{"formula": "CH3CHCH2 adsorbed on Co/Si-terminated CoSi(100)", "xc": "RPBE//rev-vdW-DF2", "remark": "the same calculation in rev-vdW-DF2 missed its lab check", "adsorption energy (negative values indicate binding) [eV]": -0.49, "reaction energy of formation from gaseous CH4 and gaseous H2 [eV]": 2.55}